DFT results

According to r2SCAN molecular dynamics, one impact of a neutral 15 eV He atom on pristine W(100) (θ = 0° from the surface normal, impact parameter b = 1.45 Å (W, top layer) and 1.35 Å (W, depth 1.5 Å), T_slab = 0 K, depth = 0 at the topmost host atom, negative above) (remark: one trajectory, not a mean) has a shortest projectile–atom distance in the 16.2 fs snapshot of 1.55 Å, a shortest projectile–atom distance in the 19.6 fs snapshot of 1.47 Å, a shortest projectile–atom distance in the 27.5 fs snapshot of 1.22 Å, a shortest projectile–atom distance in the 45.3 fs snapshot of 1.68 Å, a shortest projectile–atom distance in the 85.5 fs snapshot of 1.45 Å and a shortest projectile–atom distance in the 164.5 fs snapshot of 1.80 Å.
At the r2SCAN molecular dynamics level, one impact of a neutral 14.3 eV Xe atom on pristine Pt(111) (projectile launched 45° from the normal, aimed to miss one top-layer platinum atom by 0.88 Å and another by 1.29 Å, 0 K substrate, depths taken from the highest host atom, negative above it) (remark: one trajectory, not a mean) shows a shortest projectile–atom distance in the 1.3 fs snapshot of 4.42 Å, a shortest projectile–atom distance in the 16.5 fs snapshot of 3.87 Å, a shortest projectile–atom distance in the 30.6 fs snapshot of 3.41 Å, a shortest projectile–atom distance in the 44.8 fs snapshot of 3.01 Å, a shortest projectile–atom distance in the 59.1 fs snapshot of 2.73 Å and a shortest projectile–atom distance in the 73.9 fs snapshot of 2.20 Å.